Computed values

| crystal | symmetry | system | functional | result |
|---|---|---|---|---|
| La3ZrO | Pm-3m | (211) surface | r²SCAN+rVV10 | surface energy 1.28 J/m2 |
| Cu2NiTeO6 | #24 | - | r²SCAN+U with independent particles and r²SCAN+U's gap, at long wavelengths | long-wave birefringence by independent particles 0.021; long-wave refractive index by independent particles 2.23 |